DFT results

compound	space group	case	method	remark	defect formation enthalpy ΔH_f [eV]
InAl4As3Sb2	Cm	neutral In-on-As antisite (site 2 of 3), 30-atom cell, from the pure elements	DFT-r2SCAN	doubtful	3.35
VMn₂Se₃	Pm	neutral Se vacancy (Vac(Se)) (next to 3 Mn and 1 V), 24-atom supercell, referenced to the pure elements	SevenNet-l3i5 (machine-learned potential)	doubtful: it includes the strain energy of another functional's geometry	2.56
MgHf₄N₅	I4/m	neutral Hf vacancy (V(Hf)), 30-atom supercell, referenced to the pure elements	DFT-r2SCAN	-	2.46
MgPt₂Ga	P6₃/mmc	neutral Ga vacancy (V(Ga)), 32-atom supercell, referenced to the pure elements	DFT-HSE06	doubtful: it includes the strain energy of another functional's geometry	2.79